Nd3NSe3 in Pnma by r2SCAN+rVV10 (remark: 4f moments left out) => total magnetic moment per atom 0.00 μB/atom
Ag2InBS4 in I-4 by HSE06 hybrid DFT => total magnetic moment per atom 0.00 μB/atom